Compound	System	Theory	Remark	Result
splitting of Ir(CH2CHCH2)(CO)2* into co-products Ir(CH2CHCH2)(CO)* and CO* on the (100) face of iridium	-	r2SCAN+rVV10//rev-vdW-DF2	the same calculation in rev-vdW-DF2 missed its lab check	activation barrier from the adsorbed reactant 0.03 eV
adsorbed Al(CH3)3 splitting into adsorbed Al(CH3)2 and adsorbed CH3 on the Al-terminated (100) facet of RuAl, precovered with 11.2 CO nm⁻²	surface cell area 1.07 nm²	optB88-vdW//rev-vdW-DF2	the same calculation in rev-vdW-DF2 missed its lab check on clean surfaces' barriers; it may split as it lands; the surface itself rearranges; the layer rearranges into a higher form than its reference, and a lower one may exist; the path may rise further; only an estimate, as no saddle converged	activation barrier from the adsorbed reactant 4.63 eV
CH3OH* dissociation to CH2OH* + H* on CH2CHCH2/Rh(211) with 2.8 CH2CHCH2 species/nm²	surface cell area 1.07 nm²	optB88-vdW//rev-vdW-DF2	the same calculation in rev-vdW-DF2 missed its lab check on clean surfaces' barriers	activation barrier from the adsorbed reactant 0.84 eV; reverse activation barrier from the separately adsorbed products 0.77 eV; energy of the transition state less that on the clean surface, both relative to the gas 0.43 eV
the reaction CH2CHNH2* → CHCHNH2* + H* on Al-terminated NiAl(100)	-	optB88-vdW//rev-vdW-DF2	the same calculation in rev-vdW-DF2 missed its lab check	activation barrier from the adsorbed reactant 1.30 eV; energy of the transition state relative to the gas-phase reactant -1.34 eV